First-principles data

Crystal, Symmetry, System, Theory, Remark, Formation enthalpy [eV]
TiSe, P6_3/mmc, "neutral B interstitial, supercell size: 36 atoms, chemical potential limit: Ti-rich", PET-MAD-S 1.6 (machine-learned potential), -, 2.37
W2SSe3, P3m1, "neutral Se-on-W antisite (next to 6 Se), 24-atom cell, μi = μi(pure element)", DFT-LDA, doubtful: it includes the strain energy of another functional's geometry, 4.98